Calculated properties

Compound & Space group & System & Theory & Remark & Result \\
\hline
Sc3PtGa5 & P-62m, #189 & - & LDA & - & density of states N(E) averaged over approximately EF ± 0.2 eV 0.253 states/eV per atom \\
ordered Hf0.5Zr0.5STe & Cm, #8 & - & LDA & - & density of states N(E) averaged over approximately EF ± 0.2 eV 0.131 states/eV per atom \\
Ca3MgO & Pm-3m, #221 & same cell size and shape as Ba3MgO & HSE06 & - & density of states N(E) averaged over approximately EF ± 0.2 eV 0.388 states/eV per atom \\
WGe2 & I4/mmm, #139 & (001) biaxial strain, ε = +1% & HSE06 & - & density of states N(E) averaged over approximately EF ± 0.2 eV 0.096 states/eV per atom; energy relative to the unstrained structure 4.169 meV per atom; average in-plane stress (tensile positive) 4.435 GPa \\
La2ZrScGe2 & Immm, #71 & at p = 4 GPa & HSE06 & - & density of states N(E) averaged over approximately EF ± 0.2 eV 0.920 states/eV per atom \\
ZrRu2Sn & Fm-3m, #225 & (001) biaxial strain, ε = +1% & rev-vdW-DF2 & - & density of states N(E) averaged over approximately EF ± 0.2 eV 0.116 states/eV per atom; energy relative to the unstrained structure 3.770 meV per atom; average in-plane stress (tensile positive) 3.488 GPa \\
HfZr2 & P6/mmm, #191 & - & PBEsol & - & density of states N(E) averaged over approximately EF ± 0.2 eV 0.764 states/eV per atom; average electron speed at the Fermi level 3.761 10⁵ m/s; direction-averaged Drude plasma frequency 4.084 eV; ab-plane unscreened plasma frequency 3.955 eV; ħω_p,c 4.330 eV; product of resistivity and electron mean free path, averaged over directions 13.90 10⁻¹⁶ Ω m² \\
Zr2V2C3Si & Imm2, #44 & same cell size and shape as Zr2Ta2C3Si & PBEsol & - & density of states N(E) averaged over approximately EF ± 0.2 eV 0.480 states/eV per atom \\
TiAgSn & F-43m, #216 & same cell size and shape as ScAgSn & rev-vdW-DF2 & - & density of states N(E) averaged over approximately EF ± 0.2 eV 1.488 states/eV per atom; average electron speed at the Fermi level 1.399 10⁵ m/s; spin polarisation near the Fermi level 72.57 %; largest local spin magnetic moment μ_spin 0.656 Bohr magnetons \\
AuAgSn4 & P2/m, #10 & - & r2SCAN & - & density of states N(E) averaged over approximately EF ± 0.2 eV 0.402 states/eV per atom \\
TaIn & P213, #198 & - & r2SCAN & - & density of states N(E) averaged over approximately EF ± 0.2 eV 0.801 states/eV per atom \\
MoV2N & P4/nmm, #129 & - & r2SCAN & - & density of states N(E) averaged over approximately EF ± 0.2 eV 0.611 states/eV per atom \\
SnPtS2Te2 & P3m1, #156 & (0001) biaxial strain, ε = -1% & HSE06+D3(BJ) & - & density of states N(E) averaged over approximately EF ± 0.2 eV 0.182 states/eV per atom \\
Ta3CrRu4 & Im-3m & - & WC & - & density of states N(E) averaged over approximately EF ± 0.2 eV 0.723 states/eV per atom; spin polarisation near the Fermi level 44.02 %; largest local spin magnetic moment μ_spin 2.870 Bohr magnetons \\
V6B3C & Amm2, #38 & same cell size and shape as Mo6B3C & r2SCAN+SOC & - & density of states N(E) averaged over approximately EF ± 0.2 eV 0.352 states/eV per atom \\
AgAl7 & Pmmm, #47 & - & HSE12s & - & density of states N(E) averaged over approximately EF ± 0.2 eV 0.341 states/eV per atom \\
Mg2LiAg & Fm-3m, #225 & - & BLYP & - & density of states N(E) averaged over approximately EF ± 0.2 eV 0.351 states/eV per atom; average electron speed at the Fermi level 10.14 10⁵ m/s \\
NbMoSi4 & P4/mmm, #123 & - & PBEsol & - & density of states N(E) averaged over approximately EF ± 0.2 eV 0.244 states/eV per atom; Voigt–Reuss–Hill shear modulus 160.4 GPa; isotropic Young's modulus in the Voigt–Reuss–Hill (VRH) scheme 379.8 GPa; elastic stiffness coefficient c11 321.0 GPa; elastic stiffness coefficient c12 149.7 GPa; elastic stiffness coefficient c13 103.0 GPa \\
CaCuGe & P-6m2, #187 & - & r2SCAN+SOC & doubtful & density of states N(E) averaged over approximately EF ± 0.2 eV 0.329 states/eV per atom; average electron speed at the Fermi level 6.738 10⁵ m/s \\
K2NaCaF6 & Fm-3m & at 6 GPa & r2SCAN & - & density of states N(E) averaged over approximately EF ± 0.2 eV 1.805 states/eV per atom \\
CaPtZnAl2 & I4mm, #107 & - & r2SCAN-L & - & density of states N(E) averaged over approximately EF ± 0.2 eV 0.483 states/eV per atom \\
SnSTe & P3m1, #156 & - & HSE06+D3(BJ) & - & density of states N(E) averaged over approximately EF ± 0.2 eV 0.135 states/eV per atom \\
Ag2CuSbO4 & P1, #1 & same cell size and shape as Ag2CuAsO4 & GAM & - & density of states N(E) averaged over approximately EF ± 0.2 eV 0.201 states/eV per atom \\
TaVTi4Ga2 & I4/mmm & -2% biaxial strain in the (001) plane & v2-sregTM & - & density of states N(E) averaged over approximately EF ± 0.2 eV 1.133 states/eV per atom; spin polarisation near the Fermi level -4.63 %; largest local spin magnetic moment μ_spin 1.223 Bohr magnetons \\